Formula; Symmetry; Functional; Result
SrLi2PtPb; I4mm; HSE06; lowest optical-branch frequency at the BZ center (negative for an imaginary mode) 62.91 cm-1
ScMgPd6; P4/mmm; SOGGA; DOS within ~0.2 eV of E_F 0.947 states/eV per atom